AlLaTeO6 [P-31c] by r2SCAN+rVV10 => net magnetic moment 0.00 μB/atom
C15 Zn2Hf, (111) facet, slab: large by BEEF-vdW, on RPBE's structures => adsorption energy of Cl by BEEF-vdW -2.32 eV, adsorption energy of OH by BEEF-vdW -1.84 eV, adsorption energy of Cl less that of OH by BEEF-vdW -0.48 eV
GaNiS2Cl [Cc] by r2SCAN+rVV10 => volume 19.9 Å³/atom
beta-GeSe2 [P21/c] by r2SCAN meta-GGA => electronic permittivity by r2SCAN 5.88
HfSm2N3 [P-3m1] by r2SCAN meta-GGA => volume 14.3 Å³/atom
Re7CN2 [P3m1] by r2SCAN meta-GGA => density 18.93 g/cm³, energy above competing phases 14 meV/atom, cohesive energy 7.08 eV/atom, states at Fermi level 0.28 per eV per atom
TiMgO2 [P-6m2], (10-10) facet by r2SCAN meta-GGA (remark: may be polar) => surface energy 1.45 J/m2
Ru4LaCaSi4 [P4/mmm] by r2SCAN meta-GGA => net magnetic moment 0.00 μB/atom